Computed values

tetragonal SnTiZr in P4/nmm, tetragonal
functional: DFT (r2SCAN)
300 K lattice-scattering resistivity in the basal plane: 33.52 μΩ-cm
phonon contribution to the c-axis resistivity at room temperature: 167.7 μΩ-cm
total EPC strength λ: 0.435
electronic mean free path at room temperature: 3.212 nm

rhombohedral ZrScP<sub>2</sub> in R-3m, rhombohedral
functional: DFT (r2SCAN)
300 K lattice-scattering resistivity in the basal plane: 19.06 μΩ-cm
phonon contribution to the c-axis resistivity at room temperature: 19.97 μΩ-cm
total EPC strength λ: 0.388
electronic mean free path at room temperature: 6.994 nm

Zr2TiVN4 in P3m1, on the lattice of Zr2TiNbN4
functional: DFT (r2SCAN)
remark: doubtful
300 K lattice-scattering resistivity in the basal plane: 255.3 μΩ-cm
phonon contribution to the c-axis resistivity at room temperature: 86.05 μΩ-cm
total EPC strength λ: 1.278
electronic mean free path at room temperature: 1.321 nm

trigonal AlInLaGe<sub>2</sub> in P3m1, trigonal, at the lattice parameters of SrInAlGe<sub>2</sub>
functional: DFT (r2SCAN)
300 K lattice-scattering resistivity in the basal plane: 45.67 μΩ-cm
phonon contribution to the c-axis resistivity at room temperature: 107.2 μΩ-cm
total EPC strength λ: 0.693
electronic mean free path at room temperature: 3.516 nm